DFT results

| formula | symmetry | case | method | remark | result |
|---|---|---|---|---|---|
| tetragonal YCo₂SiP | I4mm | Fe substitutional on Co, 1 in 10 | LDA | - | electronic density of states near the Fermi level (within about 0.4 eV) 0.687 states/eV per atom; net spin magnetisation per cell 0.000 μB; max. atomic spin moment m_s 0.000 μB |
| cubic ScNi₂In | Fm3̄m | Hf substitutional on Sc, 1 in 8 | optB88-vdW | - | electronic density of states near the Fermi level (within about 0.4 eV) 0.668 states/eV per atom |
| Zr2Ru3In | P4/mmm | Ni substituting for Ru (next to 6 Ru and 8 Zr), 1 in 12 | GGA-PBEsol | - | electronic density of states near the Fermi level (within about 0.4 eV) 0.424 states/eV per atom |
| CuInSn | F-43m | Ga substituting for In, 25% Ga | HSE | doubtful | electronic density of states near the Fermi level (within about 0.4 eV) 0.286 states/eV per atom |
| cubic ZrBi | P2₁3 | neutral Zr vacancy defect, 32-atom cell | GGA-PBEsol | - | electronic density of states near the Fermi level (within about 0.4 eV) 0.589 states/eV per atom |
| NbW2S3Se3 | Cm | - | HSE06+D3(BJ) | - | electronic density of states near the Fermi level (within about 0.4 eV) 0.242 states/eV per atom |
| trigonal Mg₃Y₃PtPd₂ | P31m | Sn substitutional on Mg, 1 in 9 | HSE | - | electronic density of states near the Fermi level (within about 0.4 eV) 0.551 states/eV per atom |
| CaMg5AlGa | C2/c | - | LDA | - | electronic density of states near the Fermi level (within about 0.4 eV) 0.358 states/eV per atom |
| Zr6AlO | R-3 | - | SG4 | - | electronic density of states near the Fermi level (within about 0.4 eV) 0.931 states/eV per atom |
| fct CoPt | - | Ir substitutional on Pt, 25% Ir | r²SCAN+SOC | - | electronic density of states near the Fermi level (within about 0.4 eV) 0.898 states/eV per atom; net spin magnetisation per cell 9.999 μB; max. atomic spin moment m_s 2.100 μB; maximum absolute site-resolved orbital moment m_orb 0.090 μB |
| Sr3Ca2Al5Sn | P-6m2 | Cd substituting for Ca, 25% Cd | MS1 | - | electronic density of states near the Fermi level (within about 0.4 eV) 0.418 states/eV per atom |
| cubic RhCoZnGa | F4̄3m | - | HSE | - | electronic density of states near the Fermi level (within about 0.4 eV) 0.295 states/eV per atom |